- amorphous HfO2 surface with an OH density of 6.7 nm⁻², reaction LaCp3 → La(C5H5)2* + C5H5* (LaCp3 = tris(cyclopentadienyl)lanthanum), 1.19 nm² supercell, gas pressure 10 Pa: transition-state theory on optB88-vdW//r2SCAN+rVV10 (remark: r2SCAN+rVV10 missed its lab check on sticking probabilities; one patch of a glass that a learned potential made; the product can fall back, so it assumes a further step that takes 1 s; with estimated vibrations) log₁₀ of the net reaction rate per surface site (s⁻¹) at 150 °C, side reactions ignored -2.2, log₁₀ of the net reaction rate per surface site (s⁻¹) at 250 °C, side reactions ignored -2.0, log₁₀ of the net reaction rate per surface site (s⁻¹) at 350 °C, side reactions ignored -3.6, log₁₀ of the net reaction rate per surface site (s⁻¹) at 450 °C, side reactions ignored -5.2
- bare (100) face of TiN, reaction Ru(EtCp)2 → C14H17Ru* + H* (by C-H scission, on the surface's metal atoms; Ru(EtCp)2 = bis(ethylcyclopentadienyl)ruthenium) at a full inhibitor layer of diethyl disulfide (bound by Et2S2 → 2 C2H5S*; 2.8 per nm²), less one molecule per cell,, 1.78 nm² supercell, gas pressure 10 Pa: transition-state theory on r2SCAN+rVV10 (remark: not checked against measurements; assumes that the H is carried off; other bonds change too; with estimated vibrations) log₁₀ of the net reaction rate per surface site (s⁻¹) at 150 °C, side reactions ignored -15.5, log₁₀ of the net reaction rate per surface site (s⁻¹) at 250 °C, side reactions ignored -12.7, log₁₀ of the net reaction rate per surface site (s⁻¹) at 350 °C, side reactions ignored -10.8